- PbHfO<sub>2</sub>S (space group #123), at 12 GPa: DFT-LDA volumetric strain -7.262 %
- Ag<sub>8</sub>O<sub>3</sub>S (space group #111): MACE-MPA-0 (machine-learned potential) (remark: doubtful: it relaxed to a cell whose proportions differ from the given one's by over 8%) volume 20.6 Å3/atom